MACE-MPA-0 (machine-learned potential) run on NbScLaNaO6 (R3) (remark: doubtful: the cell and its end members may not have kept one structure) finished: mixing energy relative to NaLa2NbO6 and NaSc2NbO6 in the R3 structure = -16.08 meV atom⁻¹